DFT results

Calculations on the gas-phase dissociation RuCp(SiH3)(CO)⁺ → RuCp(CO) + SiH3⁺ with ωB97M-V//ωB97X-D3(BJ) (remark: not checked against measurements) yield a dissociation energy at 0 K of 4.26 eV.

Calculations on the gas-phase dissociation InBr3(py)⁺ → InBr3 + pyridine⁺ (py: pyridine) with ωB97M-V//ωB97X-D3(BJ) (remark: not checked against measurements) yield a dissociation energy at 0 K of 1.42 eV.

Calculations on the gas-phase dissociation InCl(NMe2)⁻ → InCl + NMe2⁻ with ωB97M-V//ωB97X-D3(BJ) (remark: not checked against measurements) yield a dissociation energy at 0 K of 2.56 eV.

Calculations on the gas-phase dissociation ScCl2(NEtMe)⁺ (rearranged) → ScCl(NEtMe)⁺ + Cl with ωB97M-V//ωB97X-D3(BJ) (remark: not checked against measurements) yield a dissociation energy at 0 K of 3.14 eV.

With ωB97M-V//ωB97X-D3(BJ), we obtain for the gas-phase dissociation SbMe2(NCO)⁺ → SbMe(NCO)⁺ + CH3 (remark: not checked against measurements) a dissociation energy at 0 K of 1.73 eV.

Calculations on the gas-phase dissociation GaH(NMe3)⁺ → Ga(NMe3) + H⁺ with ωB97M-V//ωB97X-D3(BJ) (remark: not checked against measurements) yield a dissociation energy at 0 K of 9.67 eV.

With ωB97M-V//ωB97X-D3(BJ), we obtain for the gas-phase dissociation GaCl2(OPh)⁻ → GaCl2 + OPh⁻ (remark: not checked against measurements) a dissociation energy at 0 K of 2.56 eV.

Calculations on the breakup of the free AsBr⁺ molecular ion into atomic arsenic and Br⁺ with ωB97M-V//ωB97X-D3(BJ) (remark: not checked against measurements) yield a dissociation energy at 0 K of 5.58 eV.

With ωB97M-V//ωB97X-D3(BJ), we obtain for the gas-phase dissociation GeH(OH)2⁻ → Ge(OH)2⁻ + H (remark: not checked against measurements) a dissociation energy at 0 K of 2.91 eV.

With ωB97M-V//ωB97X-D3(BJ), we obtain for gas-phase NH₂ elimination from TeCl(NH₂)⁻ yielding TeCl⁻ (remark: not checked against measurements) a dissociation energy at 0 K of 1.52 eV.

With ωB97M-V//ωB97X-D3(BJ), we obtain for O⁻ formation from gas-phase Rh(O)H₂⁻ by neutral loss of RhH₂ (remark: not checked against measurements; unsure, as CCSD(T) disagrees) a dissociation energy at 0 K of 3.82 eV.

With ωB97M-V//ωB97X-D3(BJ), we obtain for the dissociation of SiH₂Br₂⁻ into SiHBr₂⁻ and H in the gas phase (remark: not checked against measurements) a dissociation energy at 0 K of 1.84 eV.

With ωB97M-V//ωB97X-D3(BJ), we obtain for the gas-phase dissociation Pd(allyl)(OH)⁺ → Pd(allyl)⁺ + OH (remark: not checked against measurements) a dissociation energy at 0 K of 1.32 eV.

Calculations on the dissociation of gaseous IrH₂Cl₂⁺ into IrHCl₂ and H⁺ with ωB97M-V//ωB97X-D3(BJ) (remark: not checked against measurements) yield a dissociation energy at 0 K of 6.72 eV.

With ωB97M-V//ωB97X-D3(BJ), we obtain for the gas-phase dissociation AlCl2(dmae)⁺ → AlCl2 + dmae⁺ (rearranged) (dmae: 2-dimethylaminoethoxo) (remark: not checked against measurements) a dissociation energy at 0 K of 1.73 eV.

Calculations on the gas-phase dissociation AlH2(vinyl)⁺ → AlH(vinyl) + H⁺ with ωB97M-V//ωB97X-D3(BJ) (remark: not checked against measurements) yield a dissociation energy at 0 K of 7.83 eV.

With ωB97M-V//ωB97X-D3(BJ), we obtain for the gas-phase dissociation SnMe(SiH3)⁺ (rearranged) → SnMe⁺ + SiH3 (remark: not checked against measurements) a dissociation energy at 0 K of 1.90 eV.

Calculations on the dissociation of Al(NH₃)⁺ into Al and NH₃⁺ in the gas phase with ωB97M-V//ωB97X-D3(BJ) (remark: not checked against measurements) yield a dissociation energy at 0 K of 5.86 eV.

With ωB97M-V//ωB97X-D3(BJ), we obtain for the gas-phase dissociation MoCl3(NEtMe)⁺ → MoCl3 + NEtMe⁺ (rearranged) (remark: not checked against measurements) a dissociation energy at 0 K of 0.40 eV.

Calculations on SeH(SH)⁻(g) → SeH(g) + SH⁻(g) with ωB97M-V//ωB97X-D3(BJ) (remark: not checked against measurements) yield a dissociation energy at 0 K of 0.94 eV.

With ωB97M-V//ωB97X-D3(BJ), we obtain for the SiCl₃⁺ + OAc dissociation channel of isolated SiCl₃(OAc)⁺ (remark: not checked against measurements) a dissociation energy at 0 K of 2.65 eV.

With ωB97M-V//ωB97X-D3(BJ), we obtain for the gas-phase fragmentation of precursor ion [CHF₂Br]⁻ (a loose complex) to product ion [CF₂Br]⁻ by neutral loss of H (remark: not checked against measurements) a dissociation energy at 0 K of 2.74 eV.

With ωB97M-V//ωB97X-D3(BJ), we obtain for the gas-phase dissociation Ir(acac)(cod)⁺ → Ir(cod)⁺ + acac (acac: acetylacetonato, cod: 1,5-cyclooctadiene) (remark: not checked against measurements) a dissociation energy at 0 K of 4.27 eV.

With ωB97M-V//ωB97X-D3(BJ), we obtain for the reaction SnH₃F⁺(g, rearranged) → SnH₂F(g) + H⁺(g) (remark: not checked against measurements) a dissociation energy at 0 K of 7.54 eV.

With ωB97M-V//ωB97X-D3(BJ), we obtain for the gas-phase dissociation NHtBu⁻ → (CH3)2CNH + CH3⁻ (parent molecule: tert-butylaminyl radical) (remark: not checked against measurements) a dissociation energy at 0 K of 1.27 eV.

Calculations on the gas-phase dissociation CrOF2⁺ → CrOF + F⁺ with ωB97M-V//ωB97X-D3(BJ) (remark: not checked against measurements) yield a dissociation energy at 0 K of 10.95 eV.

With ωB97M-V//ωB97X-D3(BJ), we obtain for the dissociation of gaseous CHFBr⁺ into CFBr and H⁺ (remark: not checked against measurements) a dissociation energy at 0 K of 8.41 eV.

Calculations on the gas-phase dissociation GeH(vinyl)⁺ (rearranged) → GeH⁺ + C2H3 with ωB97M-V//ωB97X-D3(BJ) (remark: not checked against measurements) yield a dissociation energy at 0 K of 3.56 eV.

With ωB97M-V//ωB97X-D3(BJ), we obtain for the gas-phase dissociation BeMe⁻ → Be + CH3⁻ (remark: not checked against measurements) a dissociation energy at 0 K of 2.70 eV.

With ωB97M-V//ωB97X-D3(BJ), we obtain for Br⁻ formation from gas-phase CBrI₃⁻ by neutral loss of CI₃ (remark: not checked against measurements) a dissociation energy at 0 K of 0.84 eV.

With ωB97M-V//ωB97X-D3(BJ), we obtain for gas-phase SiH₃O elimination from SiCl₂(OSiH₃)⁻ yielding SiCl₂⁻ (remark: not checked against measurements) a dissociation energy at 0 K of 5.33 eV.

With ωB97M-V//ωB97X-D3(BJ), we obtain for the gas-phase dissociation SnMe(NH2)3⁻ → Sn(NH2)3⁻ + CH3 (remark: not checked against measurements; the ion is at best metastable) a dissociation energy at 0 K of 0.62 eV.